Computed values

Ga<sub>2</sub>BiSb [P-4m2], P-4m2 order with 33% unlike pairs | DFT-PBEsol | energy relative to the P-4m2 order with 17% unlike pairs 0.644 meV/atom